Calculated properties

formula & symmetry & case & functional & total spin magnetic moment of the cell [μB] & maximum site-projected spin moment [μB] \\
\hline
Mg$_2$ZnSSe$_2$ & Cmc2$_1$, no. 36 & $\mathrm{Cu_{Zn}}$ center, 1 in 8 & PBEsol & 1 & 0.317 \\